According to r²SCAN+rVV10, MnLiFrSe2 (I-4m2) has an energy above the convex hull of 0.0 meV atom⁻¹, a density ρ of 5.44 g/cm3 and a ΔHf (incl. SOC) of -1.318 eV/atom.